Task: estimate the transition-state theory on r²SCAN+rVV10 result for a single In adatom at a type-A step edge (square microfacet) of Au(111) (remark: this method missed its lab check on barriers; only a scale, as the barrier is under 3 kT).
Answer: rate per path of hopping on the terrace (25 °C) 5.8e+10 s⁻¹, rate per path of hopping on the terrace (100 °C) 1e+11 s⁻¹, rate per path of hopping on the terrace (250 °C) 2e+11 s⁻¹ and rate per path of hopping on the terrace (400 °C) 2.8e+11 s⁻¹